1. FeTa2F12 in P-1: r2SCAN+U+rVV10 elastic constant (C24) 1.7 GPa, elastic constant (C25) 0.7 GPa, elastic constant (C26) 0.1 GPa, elastic constant (C34) -0.5 GPa, elastic constant (C35) -3.6 GPa, elastic constant (C36) 1.7 GPa
2. Zr₂P₃O₁₂ in R3̄c: r²SCAN elastic constant (C11) 177 GPa, elastic constant (C12) 104 GPa, elastic constant (C13) 75.5 GPa, elastic constant (C33) 73.5 GPa, elastic constant (C44) 47.2 GPa, elastic constant (C14) -9.5 GPa
3. C2H10N2O6P2Zn2 in P21/c: r2SCAN+rVV10 elastic constant (C11) 41.2 GPa, elastic constant (C12) 39.1 GPa, elastic constant (C13) 28.6 GPa, elastic constant (C22) 90.3 GPa, elastic constant (C23) 30.1 GPa, elastic constant (C33) 42.1 GPa
4. W₃V₂ in P1̄: r²SCAN elastic constant (C24) 15.6 GPa, elastic constant (C25) 11.3 GPa, elastic constant (C26) 18.2 GPa, elastic constant (C34) -22.6 GPa, elastic constant (C35) 15.9 GPa, elastic constant (C36) -10.6 GPa